First-principles data

monoclinic Ga2O3, Bi substituting for Ga (Bi_{Ga}), charge 0, on the Ga site with 6 O at 1.94 to 2.07 Å, atom: O with 2 Ga at 1.81 Å and 1 Bi at 2.22 Å, 2.2 Å from the defect by r2SCAN ΔSCF (remark: such values missed their lab check) => O 1s XPS chemical shift vs. the equivalent site in the defect-free crystal -0.57 eV, O 1s XPS chemical shift vs. the mean of all oxygen sites in the defect-free crystal -0.44 eV, initial-state term of ΔE_B(O 1s) (defective minus perfect crystal, same site) -0.38 eV, final-state contribution to the O 1s core-level shift relative to the same site in the perfect crystal -0.19 eV